First-principles data

D022 VAl3, Sn dopant on an Al site (Sn_Al) (site 2 of 2), 1 of 27 replaced | LDA (remark: doubtful: the average over energy may be far from the value at the Fermi level itself, and can even change the other way) | density of states within about 0.4 eV of the Fermi level: 0.346 states/eV per atom